Simulation summary

The Mn_Si defect in tantalum silicide (TaSi₂) (P6₂22) (rich limits set by the pure elements or spontaneous vacancies, ignoring other compounds) was studied in r2SCAN meta-GGA (remark: not checked against measurements), where its solution energy (Ta-rich, Mn from bulk Mn) equals 0.14 eV and its solution energy (Si-rich, Mn from bulk Mn) equals 0.83 eV.

Within DD-PBE0 on r²SCAN geometries, interstitial Cu in amorphous Y₂Si₂O₇ (charge -1, Fermi level at mid-gap, mean over cells' lowest sites) (remark: not checked against measurements; a learned potential made the glass; the glass settled further in some cells) is found to have a solution energy (against a free Cu atom) of 0.82 eV.

The bound O–vacancy pair, with the vacancy on the Si site, in titanium silicide (TiSi₂) (Fddd) (O next to 1 Si and 2 Ti, including the vacancy's formation, O taken from H2O with release of H2, removed Si referred to the pure element) was studied in r²SCAN+rVV10 on rescaled r²SCAN geometries (remark: not checked against measurements), where its solution energy (without zero-point energy) equals 1.91 eV and its solution energy (with zero-point energy from r2SCAN) equals 1.69 eV.

Within PBEsol on r²SCAN geometries, the Ruᵢ defect in Ta (Im-3m) (remark: not checked against measurements) is found to have a solution energy (against bulk Ru) of 3.45 eV.

One CO molecule in methyl-terminated OSG (SiCOH) with Me/Si = 1.0 (Si₂₂C₂₂O₃₃H₆₆ cell) (at one cell's lowest site, centred 2.7 Å from the nearest atom of the undisturbed glass, closest contact O to H 2.52 Å) was studied in r²SCAN+rVV10 (remark: not checked against measurements; the glass is a bond-switching model), where its solution energy (from the free gas, negative if bound) equals -0.26 eV and its zero-point correction to the solution energy equals 0.03 eV.

Within r²SCAN on r²SCAN+rVV10 geometries, one HCl molecule in a-Si:H with 10 at.% H (H₁₂Si₁₀₈ model) (at one cell's lowest site, centred 2.52 Å from the nearest atom of the undisturbed glass, closest contact H to Si 2.49 Å) (remark: not checked against measurements; a learned potential made the glass; for the intact gas, which may also react with the glass) is found to have a solution energy (from the free gas, negative if bound) of -0.03 eV.

Within r²SCAN on r²SCAN+rVV10 geometries, one H2O molecule in amorphous HfAl2O5 (at one cell's lowest site, centred 1.98 Å from the nearest atom of the undisturbed glass, closest contact H to O 1.50 Å) (remark: not checked against measurements; a learned potential made the glass; for the intact gas, which may also react with the glass) is found to have a solution energy (from the free gas, negative if bound) of -0.77 eV.

Within PBEsol on r²SCAN geometries, the Cu_C defect in niobium carbide (NbC) (Fm-3m) (remark: not checked against measurements; the ideal crystal is unstable in this method) is found to have a solution energy (against bulk Cu and diamond) of 2.41 eV.

The Wᵢ defect in molybdenum nitride (Mo₂N) (I4₁/amd) was studied in optB86b-vdW on r²SCAN geometries (remark: not checked against measurements; the host's order may not be its lowest; the perfect host can distort, which makes this less sure; a lower, rearranged form of the interstitial may be missing; it pushes an atom of Mo off its site), where its solution energy (against bulk W) equals 6.72 eV.

Within r2SCAN meta-GGA, the Al_N defect in tantalum nitride (Ta₂N) (P-31m) (the lowest of the inequivalent sites, rich limits set by the pure elements or spontaneous vacancies, ignoring other compounds) (remark: not checked against measurements) is found to have a solution energy (Ta-rich, Al from bulk Al) of 4.17 eV and a solution energy (N-rich, Al from bulk Al) of 7.26 eV.

Within PBEsol on rescaled r²SCAN geometries, Cl trapped at a vacancy of Al in Ni3Al (Pm-3m) (Cl next to 12 Ni, including the vacancy's formation, Cl taken from Cl2 gas, removed Al referred to the pure element) (remark: not checked against measurements; run without spin, though r2SCAN would give the crystal moments) is found to have a solution energy (without zero-point energy) of 3.85 eV and a solution energy (with zero-point energy from r2SCAN) of 3.86 eV.

Within PBE0-D3(BJ) on r²SCAN+rVV10 geometries, one CO molecule in H-free amorphous silicon oxycarbide with 9 at.% C (Si₄₂C₁₀O₆₄ model) (at one cell's lowest site, centred 3.23 Å from the nearest atom of the undisturbed glass, closest contact C to O 3.12 Å) (remark: not checked against measurements; the glass is a bond-switching model; for the intact gas, which may also react with the glass) is found to have a solution energy (from the free gas, negative if bound) of -0.35 eV.

The Ni_Si defect in cobalt silicide (CoSi₂) (Fm-3m) was studied in RPBE on r²SCAN geometries (remark: not checked against measurements), where its solution energy (against bulk Ni and bulk Si) equals 0.98 eV.

Within HSE06 on r²SCAN geometries, an extra Sr atom in fluorosilicate glass (SiOF) with 7% F (charge 0, mean over cells' lowest sites) (remark: not checked against measurements; the glass is a bond-switching model) is found to have a solution energy (against a free Sr atom) of -1.84 eV.

Within r2SCAN meta-GGA, the Iᵢ defect in titanium nitride (TiN) (Fm-3m) (most stable site, I takes a site of N and pushes that atom out, I next to 6 Ti and 13 N, host N displaced off the lattice sites, I taken from I2 gas) (remark: not checked against measurements; the small cell strains the interstitial, raising its energy) is found to have a solution energy (without zero-point energy) of 15.00 eV and a solution energy (with zero-point energy) of 15.04 eV.

Within PBEsol on r²SCAN geometries, Al on C's site in TaC (Fm-3m) (rich limits set by the pure elements or spontaneous vacancies, ignoring other compounds) (remark: not checked against measurements) is found to have a solution energy (Ta-rich, Al from bulk Al) of 5.18 eV and a solution energy (C-rich, Al from bulk Al) of 5.61 eV.

Within RPBE on r²SCAN geometries, interstitial La in amorphous TaN (relaxed from the largest voids, mean over sites) (remark: not checked against measurements; a learned potential made the glass) is found to have a solution energy (against bulk La) of -0.08 eV.

The bound O–vacancy pair, with the vacancy on the Mo site, in Mo₃Al intermetallic (Pm-3n) (O next to 1 Al and 3 Mo, including the vacancy's formation, O taken from H2O with release of H2, removed Mo referred to the pure element) was studied in r²SCAN+rVV10 on rescaled r²SCAN geometries (remark: not checked against measurements), where its solution energy (without zero-point energy) equals 3.58 eV and its solution energy (with zero-point energy from r2SCAN) equals 3.35 eV.

One H2 molecule in amorphous SiBCN with 8% H (modelled as Si28B24N54C8H10) (at one cell's lowest site, centred 2.53 Å from the nearest atom of the undisturbed glass, closest contact H to H 2.51 Å) was studied in r²SCAN+rVV10 (remark: not checked against measurements; the glass is a bond-switching model; for the intact gas, which may also react with the glass), where its solution energy (from the free gas, negative if bound) equals -0.16 eV and its zero-point correction to the solution energy equals 0.05 eV.

Within r²SCAN on r²SCAN+rVV10 geometries, one Ne atom in a-ZrO₂ (at one cell's lowest site, centred 2.18 Å from the nearest atom of the undisturbed glass, closest contact Ne to O 2.39 Å) (remark: not checked against measurements; a learned potential made the glass) is found to have a solution energy (from the free gas, negative if bound) of 0.74 eV.

interstitial Cu in amorphous Sc₂O₃ (charge -1, Fermi level at mid-gap, mean over cells' lowest sites) was studied in PBEsol on r²SCAN geometries (remark: not checked against measurements; a learned potential made the glass), where its solution energy (against bulk Cu) equals 3.25 eV and its solution energy (against a free Cu atom) equals -0.82 eV.

Within r²SCAN on r²SCAN+rVV10 geometries, one CH4 molecule in amorphous SiO₂ (low density) (at one cell's lowest site, centred 3.45 Å from the nearest atom of the undisturbed glass, closest contact H to O 2.72 Å) (remark: not checked against measurements; the glass is a bond-switching model) is found to have a solution energy (from the free gas, negative if bound) of -0.09 eV.

Within DD-PBE0 on r²SCAN geometries, interstitial Ru in amorphous TiO₂ (charge +4, Fermi level at mid-gap, mean over cells' lowest sites) (remark: not checked against measurements; a learned potential made the glass) is found to have a solution energy (against a free Ru atom) of -6.44 eV.

N trapped at a vacancy in V (Im-3m) (N next to 5 V, including the vacancy's formation, N taken from N2 gas) was studied in PBEsol on rescaled r²SCAN geometries (remark: not checked against measurements; run without spin, though r2SCAN would give the crystal moments; a site further from the vacancy may bind it more), where its solution energy (without zero-point energy) equals -0.58 eV and its solution energy (with zero-point energy from r2SCAN) equals -0.55 eV.

Within PBEsol on rescaled r²SCAN geometries, O trapped at a vacancy of Ir in IrSi (Pnma) (O next to 2 Si and 1 Ir, including the vacancy's formation, O taken from H2O with release of H2, removed Ir referred to the pure element) (remark: not checked against measurements) is found to have a solution energy (without zero-point energy) of 2.27 eV and a solution energy (with zero-point energy from r2SCAN) of 2.06 eV.

Within DD-PBE0 on r²SCAN geometries, interstitial Mo in amorphous HfAl₂O₅ (charge +5, Fermi level at mid-gap, mean over cells' lowest sites) (remark: not checked against measurements; a learned potential made the glass) is found to have a solution energy (against a free Mo atom) of -3.09 eV.

Within r2SCAN meta-GGA, the Ti_Zr defect in zirconium nitride (ZrN) (Fm-3m) (rich limits set by the pure elements or spontaneous vacancies, ignoring other compounds) (remark: not checked against measurements) is found to have a solution energy (Zr-rich, Ti from bulk Ti) of 0.00 eV and a solution energy (N-rich, Ti from bulk Ti) of -2.22 eV.

Within HSE06 on r²SCAN geometries, an extra Ca atom in amorphous SiO2 of ordinary density, built by bond switching (charge +1, Fermi level at mid-gap, mean over cells' lowest sites) (remark: not checked against measurements; the glass is a bond-switching model) is found to have a solution energy (against a free Ca atom) of -2.63 eV.

Within r2SCAN meta-GGA, an extra Co atom in amorphous Al2O3 (charge +3, Fermi level at mid-gap, mean over cells' lowest sites) (remark: not checked against measurements; a learned potential made the glass; an electronic state is unsure) is found to have a solution energy (against bulk Co) of 3.61 eV and a solution energy (against a free Co atom) of -1.01 eV.

Mn on N's site in TiAlN2 (I41/amd) (an ordered alloy) was studied in r2SCAN meta-GGA (remark: not checked against measurements), where its solution energy (against bulk Mn and N2) equals 9.27 eV.

One HCl molecule in a-Si₄O₅N₂ (at one cell's lowest site, centred 2.81 Å from the nearest atom of the undisturbed glass, closest contact H to O 1.69 Å) was studied in PBE0-D3(BJ) on r²SCAN+rVV10 geometries (remark: not checked against measurements; a learned potential made the glass; for the intact gas, which may also react with the glass), where its solution energy (from the free gas, negative if bound) equals -0.21 eV.

Al on Nb's site in NbN (P-6m2) (rich limits set by the pure elements or spontaneous vacancies, ignoring other compounds) was studied in optB86b-vdW on r²SCAN geometries (remark: not checked against measurements), where its solution energy (Nb-rich, Al from bulk Al) equals 2.50 eV and its solution energy (N-rich, Al from bulk Al) equals -0.18 eV.